cubic rocksalt (B1) ZnO with 4.17% beryllium substitution on the cation sublattice, zero pressure, one Zn46Be2O48 SQS; HSE06 on r²SCAN+rVV10 geometries (remark: not checked against measurements); highest occupied level relative to that of the wurtzite phase, aligned at the anions: 0.05 eV; E_CBM − E_CBM(wurtzite), aligned at the anions: 0.22 eV
sphalerite-type AlN with B occupying 6.25% of the cation sublattice, zero pressure, one Al45B3N48 SQS; HSE06 on r²SCAN+rVV10 geometries (remark: not checked against measurements); highest occupied level relative to that of the wurtzite phase, aligned at the anions: -0.15 eV; E_CBM − E_CBM(wurtzite), aligned at the anions: -1.36 eV
cubic rocksalt (B1) Al0.75Sc0.25N with 16.7% gallium substitution on the cation sublattice, zero pressure, one Al28Sc12Ga8N48 SQS; HSE06 on r²SCAN+rVV10 geometries (remark: not checked against measurements); highest occupied level relative to that of the wurtzite phase, aligned at the anions: 0.92 eV; E_CBM − E_CBM(wurtzite), aligned at the anions: -0.70 eV
Lu-doped layered hexagonal AlN (25% of cation sites, layers held flat), zero pressure, one Al36Lu12N48 SQS; HSE06 on r²SCAN+rVV10 geometries (remark: not checked against measurements); highest occupied level relative to that of the wurtzite phase, aligned at the anions: 1.25 eV; E_CBM − E_CBM(wurtzite), aligned at the anions: -0.19 eV